Calculated properties

compound & symmetry & system & functional & net magnetization [Bohr magnetons per atom] \\
\hline
perovskite YRuO$_{3}$(100) surface & - & 5.8 Å film & DFT (PBEsol) & 0.00 \\
LaFeSn$_{3}$(100) surface & I4mm & 9.3 Å film & DFT (PBEsol) & 0.26 \\